We ran PBEsol ΔSCF on r2SCAN+rVV10 geometries on a C atom (bonded to H and 2 C) of intact adsorbed hexafluoroacetylacetone (enol) on aminated (001) surface of monoclinic HfO2 with 3.8 bridging NH2 and 3.8 bridging OH groups per nm² (coverage 0.95 × 10¹⁴ cm⁻²) (remark: its lab check passed, but had no case like this; the surface is metastable, as it has a lower form; at best metastable, as a reacted form is lower; a bond of the surface opens) and found that its binding energy Eb of the carbon 1s level with respect to the vacuum level of the surface without adsorbates (calibrated to one measured line) is 289.05 eV.
We ran PBEsol ΔSCF on r2SCAN+rVV10 geometries on a C atom (bonded to 3 H and Si; C-Si 1.87 Å) of intact adsorbed SiMe2(NMe2)2 on a-Al2O3 (7.2 F/nm²) (coverage 0.90 × 10¹⁴ cm⁻²) (remark: its lab check passed, but had no case like this; one small patch, and a learned potential made the glass; the surface is metastable, as it has a lower form) and found that its binding energy Eb of the carbon 1s level with respect to the vacuum level of the surface without adsorbates (calibrated to one measured line) is 291.69 eV.
We ran HSE06 ΔSCF on r2SCAN+rVV10 geometries on a C atom (in a molecule with no bond to the surface; bonded to 3 H and C) of intact adsorbed BuNH2 on OH/H-terminated Si(100)-(2×1) (one of each per dimer, all OH on the same side of the dimer row) (coverage 0.85 × 10¹⁴ cm⁻²) (remark: the surface is metastable, as it has a lower form) and found that its binding energy Eb of the carbon 1s level with respect to the vacuum level of the surface without adsorbates (calibrated to one measured line) is 289.49 eV.
We ran HSE06 ΔSCF on r2SCAN+rVV10 geometries on a C atom (in C9H17N2Zr; bonded to H, 2 C and Zr; one of 5 alike) of reacted ZrCp(NMe2)3 (split into C9H17FN2Zr (with F from the slab, with no bond to the surface) and C2H6N (on Si)) on α-cristobalite SiO2(101) slab with a surface F density of 4.9 atoms/nm² (coverage 0.61 × 10¹⁴ cm⁻²) (remark: its lab check passed, but had no case like this; other products may be lower) and found that its binding energy Eb of the carbon 1s level with respect to the vacuum level of the surface without adsorbates (calibrated to one measured line) is 290.38 eV.